Calculated properties

Task: estimate the PBEsol result for RuZn in P4/mmm (in the FeZn lattice).
Answer: mean distance to the nearest neighbour 2.531 Å and mean distance from the Ru site to its 12 nearest neighbours 2.578 Å

Q: What does PBEsol give for Sn5S4Se in I4/m (in the Pb5S4Se lattice)?
A: The mean distance to the nearest neighbour is 2.872 Å and the mean distance from the Sn site to its 6 nearest neighbours is 2.972 Å.